DD-PBE0 on HSE06 geometries predicts that the scandium–hydrogen complex (Sc_Hf–H_i) in baddeleyite-type hafnium(IV) oxide (charge -1, spin 1/2, about C1 symmetry, nucleus: Hf with 7 O at 2.04 to 2.26 Å, 5.79 Å from the atom with the most spin) (remark: hardly checked against measurements for such a metal; this charge is never the stable one; the orbital term is left out, and may be large; the isotropic part lacks core polarization) has a ¹⁷⁷Hf Fermi contact hyperfine interaction of 22.5 MHz and a ¹⁷⁷Hf anisotropic hyperfine parameter b (A∥ = a + 2b) of -0.49 MHz.